Computed values

- SrCa3Cu4 in P3m1, Sc substituting for Ca (site 3 of 3), 1 in 12: r²SCAN+D3(BJ)-ATM substitution energy E_sub 0.43 eV
- Ti2CaN3 in Immm: PET-MAD-S 1.6 (machine-learned potential) arithmetic mean of the Voigt and Reuss shear moduli 93.56 GPa, Hill Young's modulus EH 234.9 GPa, VRH Poisson's ratio 0.255, polycrystalline longitudinal elastic wave velocity vl 8.258 km/s, polycrystalline shear wave velocity 4.734 km/s, ΘD (elastic) 688.0 K